We ran DFT-r2SCAN on HfZrBiP [P-6m2] and found that its states at the Fermi level is 0.25 per eV per atom.